Calculated properties

Ge1 Hg1 Te4 Tl2(100) surface (space group I-42m, no. 121), thickness t = 4.2 Å by GGA-PBEsol -> ionization energy 4.94 eV
Hf1 Li2 Na2 O4(001) surface (space group C2/m, no. 12), thickness t = 6.1 Å by BEEF-vdW -> ionization energy 4.50 eV
Cd2HgZn2Se5 (space group R3m), (11-20) surface, 6.3 Å film by GGA-PBEsol -> ionization energy 5.59 eV
Mo1 O6 Sc2(001) surface (space group P4$_2$/mnm, no. 136), thickness t = 4.6 Å by SCAN+rVV10 -> ionization energy 4.68 eV
Pb6 Se5 Te1(10-10) surface (space group P-3m1, no. 164), thickness t = 7.5 Å by r²SCAN -> ionization energy 5.19 eV
Ca5 Se4 Te1(001) surface (space group I4/m, no. 87), thickness t = 11.9 Å by HSE -> ionization energy 5.28 eV
CdAs2 (space group P21/c), (001) surface, 8.2 Å film by GGA-PBEsol -> ionization energy 4.62 eV
B2 O9 S2 (space group C2, no. 5), 2D slab, N = 3 layers by SOGGA -> ionization energy 9.43 eV
β-B2O3 (space group Cmc21), (010) surface, 9.2 Å film by GAM -> ionization energy 7.82 eV
Ge1 S3 Si1 (space group P2$_1$/c, no. 14), 2D slab, 1L by LDA -> ionization energy 6.06 eV
aluminum orthoniobate(001) surface (space group P2/c, no. 13), thickness t = 9.7 Å by HSE -> ionization energy 7.82 eV
Cu2 S3 Si1(010) surface (space group Fdd2, no. 43), thickness t = 11.0 Å by SG4 -> ionization energy 5.11 eV
Ba1 Cs2 I4(100) surface (space group C2/m, no. 12), thickness t = 13.4 Å by r²SCAN -> ionization energy 5.82 eV
RbCdInCl6 (space group P312), (11-20) surface, 13.3 Å film by GGA-PBEsol -> ionization energy 7.36 eV
Au1 Br6 Cs2 Mn1(100) surface (space group I4/mmm, no. 139), thickness t = 7.7 Å by r²SCAN -> ionization energy 6.66 eV
Cd3Zn2S5 (space group C2), (100) surface, 17.9 Å film by GGA-PBEsol -> ionization energy 6.04 eV
Cs2N3Br (space group P4/mbm), (100) surface, 9.4 Å film by HSE -> ionization energy 5.68 eV
Bi1 Cu1 Pd1 Se3(010) surface (space group P2$_1$2$_1$2$_1$, no. 19), thickness t = 7.9 Å by HISS -> ionization energy 5.91 eV
Al2 Ga2 In1 P5(100) surface (space group I-4m2, no. 119), thickness t = 3.9 Å by LDA -> ionization energy 5.65 eV
Co2 Rb2 Rh1 S4(110) surface (space group Fmmm, no. 69), thickness t = 4.9 Å by GGA-PBEsol -> ionization energy 3.16 eV
BaSrTe2 (space group P4/mmm), (110) surface, 10.2 Å film by GGA-PBEsol -> ionization energy 4.32 eV
Fr2TeS2 (space group Cmc21), (110) surface, 12.8 Å film by HSE -> ionization energy 4.02 eV
magnesium hafnate(10-11) surface (space group R-3, no. 148), thickness t = 13.1 Å by GGA-PBEsol -> ionization energy 6.26 eV
As1 Cs1 Zn1(11-20) surface (space group P-6m2, no. 187), thickness t = 4.2 Å by PBEsol+D3 -> ionization energy 2.56 eV